{"formula": "β-Si3N4(0001) with 6.0 Cl and 6.0 NH per nm²", "case": "etch step (*N)2(*NH)SiCl + H2O(g) → (*N)2SiCl(OH)···*NH2 (H2O adding across the Si-N back bond (to *NH)), 1.50 nm² cell", "xc": "HSE06-D3(BJ)//r2SCAN+rVV10", "remark": "r2SCAN+rVV10 missed its lab check on barriers; other bonds change too; the product isn't quite the equation's", "reverse barrier [eV]": 1.54}
{"formula": "amorphous SiO2 with a surface OH concentration of 4.1 × 10¹⁴ cm⁻²", "case": "etch step (*O)SiF3 + HF(g) + NH3(g) → *OH + NH3(g) + SiF4(g) (HF breaking the last Si-O back bond, with NH3 as the proton's relay; once the site has reacted with 2 HF), bonded neighbors of one Si in the initial state: F (1.57 Å), F (1.57 Å), F (1.57 Å), O (1.59 Å), lateral cell area 1.45 nm²", "xc": "HSE06-D3(BJ)//r2SCAN+rVV10", "remark": "r2SCAN+rVV10 missed its lab check on barriers; a higher saddle may lie on the way; a lower path may exist; one patch of a glass that a learned potential made; one site of one small amorphous model; the saddle covers only a later part of the step; the saddle covers only part of the step; the saddle may be that of another motion; the surface is metastable, as it has a lower form", "reverse barrier (from the adsorbed products) [eV]": 0.13}
{"formula": "Si dangling bond backed by two O and one Si near the SiO2/Si(111) interface", "case": "1.4 Å into the amorphous SiO2 from interface 1, total charge 0, reaction: Si• + H2O → Si-OH + H", "xc": "RPBE", "remark": "one path at one site in one model; the bonds that change differ from those named; the released atom ends up bonded, not free; an end point may not be fully relaxed; only one step of a longer route, starting from an intermediate; not checked against measurements", "reverse barrier [eV]": 0.60}
{"formula": "hydroxylated m-HfO2(-111) (2.3 terminal OH nm⁻², 2.3 bridging OH nm⁻²)", "case": "reaction O-BCl2* + H2O → O-BCl(OH)* + HCl (co-reactant's ligand exchange; following O-H* + BCl3 → O-BCl2* + HCl; the grafted B is bonded to two O of the surface), 1.31 nm² surface cell", "xc": "rev-vdW-DF2//r2SCAN+rVV10", "remark": "r2SCAN+rVV10 missed its lab check on barriers; other bonds change too; the barrier may be largely the molecule's release from another site; the reference surface relaxed to a lower form", "reverse barrier (from the adsorbed products) [eV]": 0.62}
{"formula": "(110) surface of silicon with every outermost atom terminated by a single hydrogen atom", "case": "etch step (*Si)Si(OH)3 + H2O(g) + NH3(g) → *SiH + NH3(g) + Si(OH)4(g) (H2O breaking the last Si-Si back bond, with NH3 as the proton's relay; once the site has reacted with 2 H2O), 1.25 nm² supercell", "xc": "HSE06-D3(BJ)//r2SCAN+rVV10", "remark": "r2SCAN+rVV10 missed its lab check on barriers; a higher saddle may lie on the way; may include the relief of strain in an etched pit; the saddle covers only a later part of the step; the saddle covers only part of the step", "reverse barrier (from the adsorbed products) [eV]": 2.18}
{"formula": "hydroxylated anatase TiO2(001) surface with a terminal OH density of 4.7 nm⁻²", "case": "reaction OH* + AcOH → OAc* + H2O (surface group's replacement), surface cell area 1.28 nm²", "xc": "rev-vdW-DF2//r2SCAN+rVV10", "remark": "not checked against measurements; a higher saddle may lie on the way; the saddle covers only a later part of the step; the saddle covers only part of the step", "reverse barrier (from the adsorbed products) [eV]": 0.05}
{"formula": "Si₂Ge-back-bonded Ge dangling bond near the interface of SiO2 with strain-free Si0.75Ge0.25(001)", "case": "0.9 Å into the Si0.75Ge0.25 from interface 1, total charge 0, reaction: Ge-H → bare Ge + H in a nearby bond", "xc": "r2SCAN", "remark": "one path at one site in one model; the products have a lower arrangement; the same calculation in HSE06 missed its lab check", "reverse barrier [eV]": 0.24, "reaction energy (final less initial state) [eV]": 1.87}
{"formula": "O_3≡Ge• center near the Ge(001)/nitrided GeO2 interface", "case": "5.1 Å into the amorphous GeO2 from interface 1, total charge 0, reaction: Ge• + HF → Ge-F + H", "xc": "LC-ωPBE", "remark": "one path at one site in one model; the released atom ends up bonded, not free; an end point may not be fully relaxed; more than one step, with one saddle converged; the path dips below its end; not checked against measurements", "reverse barrier [eV]": 1.87}
{"formula": "otherwise clean GaAs(001)-c(4×4)β", "case": "reaction C(CH3)3* → H* + CH2C(CH3)2(g) (β-hydride elimination; the group's β H atom goes to a surface As atom that is two bonds from its site) at the two atoms of one dimer (As-C(CH3)3 and bare As), central member of a block of dimers, supercell area 1.28 nm²", "xc": "RPBE//r2SCAN+rVV10", "remark": "not checked against measurements; a higher saddle may lie on the way; other bonds change too; the saddle covers only part of the step", "reverse barrier (from the adsorbed products) [eV]": 0.45}
{"formula": "clean InAs(001) β2(2×4)", "case": "reaction Si2H6(g) → SiH3* + SiH3* (dissociative adsorption; SiH3 goes to the In atom and SiH3 to the As atom) at a threefold atom at the trench's edge and the dimer atom that it bears (bare In and bare As), surface cell area 2.96 nm²", "xc": "rev-vdW-DF2//r2SCAN+rVV10", "remark": "r2SCAN+rVV10 missed its lab check on barriers; the path's product lies well above the lowest", "reverse barrier [eV]": 0.79}
{"formula": "a Si dangling bond (backed by three Si) near the interface of Al2O3 on Si(001)", "case": "0.5 Å into the Si from interface 2, the lower (001) face of Si against Al2O3, total charge 0, reaction: Si• + NH3 → Si-NH2 + H", "xc": "r2SCAN+rVV10", "remark": "one path at one site in one model; the bonds that change differ from those named; the end is hardly a minimum; the products have a lower arrangement; not checked against measurements", "reverse barrier [eV]": 0.01}
{"formula": "vicinal 4H-SiC(0001) surface with bilayer steps and H termination", "case": "reaction SiH4(g) + H* → SiH3* + H2(g) (exchange with a surface group; the molecule's Si atom gives one of its own H atoms to the leaving group, and takes the surface's) at a surface C atom at a step's edge, surface cell area 2.62 nm²", "xc": "ωB97M-V//r2SCAN+rVV10", "remark": "not checked against measurements; a higher saddle may lie on the way; the saddle covers only a later part of the step; the saddle covers only part of the step", "reverse barrier (from the adsorbed products) [eV]": 2.96}